Computed values

crystal; space group; case; theory; zero-phonon line energy E_ZPL for capture of an electron by the defect with charge 0 [eV]; reorganisation energy λ for electron capture by a centre of charge 0 [eV]; average phonon energy for electron capture in charge state 0 [meV]; S (Huang–Rhys, lower bound) for e⁻ capture at q = 0; classical barrier for nonradiative electron capture in the 0 charge state [eV]; photoluminescence peak energy for radiative recombination of a conduction-band electron with the defect in charge state 0 [eV]
ZnBeSe2; I-42d; F on Se's site; r²SCAN with HSE06 band edges; 1.96; 1.17; 20; 58.2; 0.13; 0.78